Task: estimate the r2SCAN+rVV10 on r2SCAN geometries result for the recoil ejection of Ga from the surface of GaN(0001), with three F for every four top Ga atoms (kick along the outward normal to the Ga atom, which has 3 Ga-N and 2 Ga-F bonds to the surface and lies 1.78 Å below the highest atom, 1.05 nm² cell at 0 K) (remark: not checked against measurements).
Answer: energy required to fully detach neutral Ga without re-optimisation of any atomic positions 10.82 eV

Q: What does LAK on r2SCAN geometries give for a Ga atom (bonded to 4 O; 3.82 Å from the defect) at an O vacancy holding two H (charge 0; as two H on metals; the missing O was bonded to 1 Ga and 2 Zn; nearest metals Ga at 1.8 Å, Zn at 2.0 Å, Zn at 2.1 Å, Zn at 2.8 Å and Zn at 3.7 Å) in amorphous Ga-Zn mixed oxide with a molar Ga-to-Zn ratio of 1:1 (remark: such values missed their lab check; a learned potential made the glass; the sign means little, as η is near 1)?
A: The ⁷¹Ga quadrupolar coupling constant C_Q is 13.7 MHz.